At the TM level, monoclinic VSCl in C2/m, no. 12 shows a calculated bandgap energy of 0.00 eV. At the DFT (LDA) level, tetragonal Mg8Cu2AlZn in P422, no. 89 (+1% [001] uniaxial strain) shows a D(E) averaged from about 0.4 eV below to about 0.4 eV above EF of 0.367 states/eV per atom, an E_strained − E_unstrained of 0.239 meV atom⁻¹ and a longitudinal stress in uniaxial tension (+) or compression (−) of 0.618 GPa. According to DFT-PBEsol, Ga2AlPSb2 in I-4m2 has a ΔHf of -0.15 eV atom⁻¹. At the DFT-HSE06 level, tetragonal SrLiN in I4mm, no. 107 shows an average volume per atom of 15.9 A^3/atom.